compound  case  functional  remark  result
the gas-phase reaction BHI2 → BI2 + H  -  CCSD(T)//PBE0-D3(BJ)  not checked against measurements  molar enthalpy of reaction at 298 K 421.6 kJ/mol
the gas-phase dissociative ionization e⁻ + P(vinyl)2 → P(vinyl) + C2H3⁺ + 2 e⁻  -  r2SCAN-D4//ωB97X-D3(BJ)  not checked against measurements  0 K thermochemical threshold energy 11.97 eV
thermal atomic layer deposition of molybdenum on the Mo(110) surface using CpMo(CO)2NO followed by O₃ and then H₂  doses: 10 Pa for 2 s then 100 Pa for 10 s then 100 Pa for 10 s, with 5 s purges  a mean-field microkinetic model on rev-vdW-DF2 (worse than guessing on published processes)  this model missed its lab check; the model has no sink for the precursor's carbon, so any that stays limits growth; no sign that the precursor is stable; saturation is unsure, as dense layers rebuild the surface; rests on which adsorbates are assumed to crowd each other; the precursor may go on decomposing, so the real window may end far lower; the film may be impure; by-products leave only because the model's crowding weakens their binding; near this end, the cycles swing, perhaps falsely, and their mean is taken  maximum deposition temperature within the ALD window, scanned from 50 to 400 °C 400 °C
single gas-phase pair of neutral Co and Ba atoms  putative electronic ground state  scalar-relativistic r2SCAN  -  HOMO energy at 1.3 Å -2.64 eV; HOMO energy at 1.4 Å -2.63 eV; HOMO energy at 1.5 Å -2.66 eV; HOMO energy at 1.6 Å -2.72 eV; HOMO energy at 1.8 Å -2.91 eV; HOMO energy at 2 Å -3.09 eV
[Ru(H₂O)₆]³⁺ + H₂NSO₃⁻ ⇌ [Ru(H₂NSO₃)(H₂O)₅]²⁺ + H₂O in water  ligand, in any protonation state: sulfamate  r2SCAN-D4/SMD//B3LYP-D4 with 12 explicit outer waters  the same calculation in ωB97M-V/SMD missed its lab check; the method's mean absolute error on like measurements is 1.9 log units  log K for binding at 25 °C 6.7
Mn segregated at the Σ9 (221)[11̄0] symmetric tilt grain boundary in fcc Rh  on a Rh site at a distance of 1.7 Å from the grain boundary plane, 1 solute atom per 0.87 nm² of boundary  DFT-r2SCAN  this method missed its lab check  segregation energy ΔE_seg from a bulk Rh substitutional site (negative if bound) -0.01 eV
the gas-phase reaction AlEt2Cl + H2O → AlEtCl(OH) + C2H6  -  ωB97M-V//PBE0-D3(BJ)  not checked against measurements; the reactants first form a complex; the barrier from the reactants' complex may be much higher  enthalpy of activation at 298 K (one step, relative to separated reactants) -14.1 kJ/mol; ΔG‡ (298 K, 1 bar), one step, relative to separated reactants 32 kJ/mol; ΔG‡ (500 K, 1 bar), one step, relative to separated reactants 64 kJ/mol; ΔG‡ (700 K, 1 bar), one step, relative to separated reactants 95 kJ/mol
the gas-phase dissociative electron attachment e⁻ + AlMe(OH) → Al(OH) + CH3⁻  -  B2GP-PLYP-D3(BJ)//ωB97X-D3(BJ)  not checked against measurements  0 K thermochemical threshold energy 1.44 eV
TiN(001)/a-Al₂O₃/TiN(001) stack with 5.2 extra O atoms per nm²  added Y atom (bonded to 7 O at 2.20 to 2.71 Å; 3.6 Å into the amorphous Al2O3 from the electrode's outer plane) at Y on Al's site (3.6 Å into the amorphous Al2O3 from the electrode's outer plane) in a stack  r2SCAN ΔSCF  atoms' shifts narrowly missed their lab check; one small model of the interface; the stack has a lower, rebuilt form; includes a wider rearrangement of the stack; atoms move off their sites; the oxide's binding energies are probably too high  Y 3d BE shift vs. YF₃(g) (solid from E_F, gas from E_vac) -7.74 eV
the aqueous cleavage of the Ge-H bond of GeH(SiH3)F-H (a cluster model of SiGe) by HF2⁻  3 further explicit waters, etchant at 1 mol/L, associative path  ωB97M-V/C-PCM//B3LYP-D4  this method missed its lab check; no saddle was found, so a constrained structure stands in for it  G(TS1) − G(separated reactants) for Ge–F formation at 25 °C 29.0 kJ/mol
amorphous Ru₃₇Ta₃₇N₂₆ with one added W atom  relaxed from the largest voids, site-averaged  RPBE on r2SCAN geometries  not checked against measurements; a learned potential made the glass  solution energy with bulk tungsten as the reference state 1.25 eV
H-terminated Si₀.₅Ge₀.₅(100)-(2×1) surface with one H per dimer atom  etch step F2(g) → F (on a further Si and a further Ge) + F (on its neighbour Si), with the surface's Si-Ge parted (the first reaction of F2 near the Ge-Si dimer bond of (*Ge)2(*SiH)GeH), surface unit cell of 1.22 nm²  HSE06-D3(BJ)//r2SCAN+rVV10  not checked against measurements; one random arrangement of the alloy  reaction energy relative to the separated reactants -5.69 eV